tetragonal Y3Si6N11 (P4bm, No. 100) by r2SCAN meta-GGA → maximum phonon frequency 1214 1/cm, highest zone-centre LO frequency 1214 1/cm, mean vibrational frequency 526 1/cm, Debye temperature from the mean phonon frequency 1008 K, widest gap in the phonon density of states 92 1/cm, vibrational zero-point energy 97.7 meV/atom
rhombohedral La2GeI2 (R-3m, No. 166) by r2SCAN+rVV10 → maximum phonon frequency 194 1/cm, highest zone-centre LO frequency 194 1/cm, mean vibrational frequency 99 1/cm, Debye temperature from the mean phonon frequency 190 K, widest gap in the phonon density of states 0 1/cm, vibrational zero-point energy 18.4 meV/atom
monoclinic SnCuLa2O6 (P21/m, No. 11) by r2SCAN meta-GGA → maximum phonon frequency 700 1/cm, mean vibrational frequency 298 1/cm, Debye temperature from the mean phonon frequency 571 K, widest gap in the phonon density of states 0 1/cm, vibrational zero-point energy 55.4 meV/atom, specific heat at constant volume at 298 K 0.369 kJ/(kg K)
trigonal PdK2C2 (P-3m1, No. 164) by r2SCAN meta-GGA → maximum phonon frequency 1869 1/cm, mean vibrational frequency 312 1/cm, Debye temperature from the mean phonon frequency 598 K, widest gap in the phonon density of states 1268 1/cm, vibrational zero-point energy 58.0 meV/atom, specific heat at constant volume at 298 K 0.501 kJ/(kg K)
orthorhombic holmium sesquisulfide (Pnma, No. 62) by r2SCAN meta-GGA → maximum phonon frequency 348 1/cm, mean vibrational frequency 190 1/cm, Debye temperature from the mean phonon frequency 364 K, widest gap in the phonon density of states 11 1/cm, vibrational zero-point energy 35.3 meV/atom, specific heat at constant volume at 298 K 0.270 kJ/(kg K)
Ag2MoO4 (Fd-3m) by r2SCAN meta-GGA → maximum phonon frequency 866 1/cm, mean vibrational frequency 282 1/cm, Debye temperature from the mean phonon frequency 542 K, widest gap in the phonon density of states 407 1/cm, vibrational zero-point energy 52.5 meV/atom, specific heat at constant volume at 298 K 0.381 kJ/(kg K)
CuAu-ordered copper indium ditelluride by r2SCAN+rVV10 → maximum phonon frequency 196 1/cm, highest zone-centre LO frequency 192 1/cm, mean vibrational frequency 117 1/cm, Debye temperature from the mean phonon frequency 225 K, widest gap in the phonon density of states 0 1/cm, vibrational zero-point energy 21.8 meV/atom; vs measured: CuInTe2 (chalcopyrite, I-42d): Debye temperature 195 K (calorimetric, 0 K value, low-temperature specific heat)
triclinic Ge2O3F2 (P-1, No. 2) by r2SCAN meta-GGA → maximum phonon frequency 966 1/cm, highest zone-centre LO frequency 966 1/cm, mean vibrational frequency 406 1/cm, Debye temperature from the mean phonon frequency 779 K, widest gap in the phonon density of states 76 1/cm, vibrational zero-point energy 75.5 meV/atom
δ-tungstic oxide by r2SCAN meta-GGA → maximum phonon frequency 1075 1/cm, mean vibrational frequency 405 1/cm, Debye temperature from the mean phonon frequency 776 K, widest gap in the phonon density of states 115 1/cm, vibrational zero-point energy 75.3 meV/atom, specific heat at constant volume at 298 K 0.312 kJ/(kg K); vs measured: WO3 (phase not stated): Debye temperature 380 K (1 to 55 K, calorimetric, heat capacity)
AgPt(SO4)2 (C2/m) by r2SCAN meta-GGA → maximum phonon frequency 1298 1/cm
rhombohedral Co3Ta (R-3m, No. 166) by r2SCAN meta-GGA → maximum phonon frequency 292 1/cm, mean vibrational frequency 192 1/cm, Debye temperature from the mean phonon frequency 369 K, widest gap in the phonon density of states 0 1/cm, vibrational zero-point energy 35.7 meV/atom, specific heat at constant volume at 298 K 0.258 kJ/(kg K)
monoclinic InF2 (C2/m, No. 12) by r2SCAN meta-GGA → maximum phonon frequency 491 1/cm, highest zone-centre LO frequency 490 1/cm, mean vibrational frequency 226 1/cm, Debye temperature from the mean phonon frequency 433 K, widest gap in the phonon density of states 0 1/cm, vibrational zero-point energy 42.0 meV/atom
rhombohedral SmTlS2 (R-3m, No. 166) by r2SCAN+rVV10 → maximum phonon frequency 284 1/cm, highest zone-centre LO frequency 284 1/cm, mean vibrational frequency 142 1/cm, Debye temperature from the mean phonon frequency 273 K, widest gap in the phonon density of states 29 1/cm, vibrational zero-point energy 26.4 meV/atom
hexagonal C6H9N3S3 (P63/m, No. 176) by r2SCAN+rVV10 → maximum phonon frequency 3136 1/cm, mean vibrational frequency 1058 1/cm, Debye temperature from the mean phonon frequency 2030 K, widest gap in the phonon density of states 1510 1/cm, vibrational zero-point energy 196.8 meV/atom, specific heat at constant volume at 298 K 1.01 kJ/(kg K)
monoclinic Ni2LiP3O10 (P21/m, No. 11) by r2SCAN+U → maximum phonon frequency 1266 1/cm, highest zone-centre LO frequency 1266 1/cm, mean vibrational frequency 503 1/cm, Debye temperature from the mean phonon frequency 965 K, widest gap in the phonon density of states 148 1/cm, vibrational zero-point energy 93.5 meV/atom
trigonal GaSiO3 (P-31m, No. 162) by r2SCAN meta-GGA → maximum phonon frequency 943 1/cm, highest zone-centre LO frequency 942 1/cm, mean vibrational frequency 489 1/cm, Debye temperature from the mean phonon frequency 939 K, widest gap in the phonon density of states 0 1/cm, vibrational zero-point energy 91.0 meV/atom